Calculated properties

- TiSrH<sub>4</sub> in R-3m, no. 166, P = 4 GPa: PBEsol lowest optical phonon frequency at Γ (imaginary shown as negative) 127.8 cm⁻¹
- Al2GeS in I-42d: PBEsol+D3(BJ) calculated energy gap 1.09 eV
- Ni<sub>3</sub>Pt<sub>2</sub>Co<sub>2</sub> in R-3m, no. 166, uniaxial [1-100] strain of -1.2%: r2SCAN volume 12.3 Å³ per atom
- TiNi5 in Cmmm, -0.75% biaxial strain in the (001) plane: r2SCAN+rVV10 volume 10.9 Å³ per atom
- AgBGeSe4 in I-4: HSE06 strong-absorption onset (α = 10 μm⁻¹) 2.705 eV, reflectivity at 589 nm 24.44 %, refractive index n (λ = 589 nm) 2.956, optical extinction coefficient at a wavelength of 589 nm 0.000, refractive index n (λ = 193 nm) 2.251, optical extinction coefficient at a wavelength of 193 nm 1.645
- AlGaPt<sub>2</sub>Sr in I-4m2, no. 119: r2SCAN a-axis lattice constant 4.230 Å, c lattice constant 11.14 Å, crystallographic density D<sub>x</sub> 9.573 g/cm^3, average nearest-neighbor distance 2.686 Å
- Pd<sub>8</sub>Mn in I4/mmm, no. 139, ε<sub>biax</sub> = -0.5% in the (110) plane: HSE06 volume 14.9 Å³ per atom
- HfNbLiCuSn4 in Pmm2: r2SCAN-L (remark: doubtful: it includes the strain energy of another functional's geometry) formation energy -0.12 eV atom⁻¹